First-principles data

gaseous COF2 by PBE0-D3(BJ) -> C-L bond length (L bound through O) 1.169 Å, C-L bond length (L bound through F) 1.309 Å, IAO atomic charge at the C centre 0.94 e, net atomic charge of the central carbon atom by Bader partitioning 2.45 e
the transition state of the gas-phase reaction H2O + Si(OCH3)(OSiH3)3 → Si(OH)(OSiH3)3 + CH3OH, singlet path; second reactant: a molecular model of a methoxy group; surface modeled: silica by ωB97X-D3(BJ) -> C···O separation in the nascent bond 1.60 Å, MBO(C···O) for the bond being formed 0.61
gaseous HCOCl⁻, doublet, in loosely held pieces, anion of: formyl chloride by ωB97X-D3(BJ) -> d(C–O) 1.184 Å, d(C–H) 1.148 Å, d(C–Cl) 3.279 Å
gaseous FCO⁻, singlet, much stretched, anion of: fluoroformyl radical by ωB97X-D3(BJ) -> d(C–O) 1.159 Å, d(C–F) 1.882 Å, F–C–O angle 106 °